Computed values

bare NiAl(110), surface Ni atom (bonded to 6 Al and 4 Ni, and to C of the adsorbate; 0.1 Å below the adsorbate-free surface's top heavy atom) beside reacted acetic acid (split into C2H3O (on Al and Ni) and OH (on Al and Ni)), coverage 1.08 per nm² / r2SCAN+rVV10 (remark: other products may be lower) / smallest bonded Ni–Al distance: 2.42 Å / d_max(Ni–Al): 2.65 Å / minimum bond distance r_min(Ni–Ni): 2.77 Å / longest Ni–Ni bond length: 2.97 Å / distance from surface Ni to the bonded C atom of the adsorbate: 1.85 Å